Simulation summary

Q: What does r²SCAN ΔSCF on r²SCAN+rVV10 geometries give for a C atom (in C8H11O2Si; bonded to 3 H and O; one of 2 alike) of the adsorbed product of the step O-H* + SiPh(OMe)3 → O-SiPh(OMe)2* + MeOH on OH-terminated amorphous SiO₂ (4.1 OH nm⁻²) (0.69 nm⁻² coverage) (remark: not checked against measurements; one small patch, and a learned potential made the glass; the surface is metastable, as it has a lower form; the product may have lower forms)?
A: The C 1s XPS binding-energy shift relative to C bonded to 3 H and O in gas-phase PTMS (phenyltrimethoxysilane) is 0.29 eV.

Q: What does GGA-PBEsol give for centrosymmetric orthorhombic (Pbcn) HfO₂ with Sn dopants on 6.25% of the metal sites (Hf₃₀Sn₂O₆₄ SQS supercell, one configuration, matched to the polar phase's (001) plane at 0% biaxial strain, own lowest-energy orientation) (remark: not checked against measurements)?
A: The shortest pseudocubic lattice parameter is 5.017 Å, the intermediate pseudocubic lattice constant is 5.234 Å and the longest pseudocubic axis is 5.614 Å.